r2SCAN gives F at an O vacancy near the interface of SiO$_{2}$ with relaxed Si$_{0.25}$Ge$_{0.75}$(001) (at a depth of 0.0 Å in amorphous SiO$_{2}$ from interface 1) (remark: one site in one model; its depth differs with its charge; not checked against measurements) an energy gained by moving F from an interstitial site 8.6 Å into Si$_{0.25}$Ge$_{0.75}$ to the bound site, E$_{F}$ at the gap centre of Si$_{0.25}$Ge$_{0.75}$ of 1.01 eV and a dissociation energy to interstitial F 8.6 Å inside the Si$_{0.25}$Ge$_{0.75}$, Fermi level at the bottom of the Si$_{0.25}$Ge$_{0.75}$ conduction band of 1.01 eV.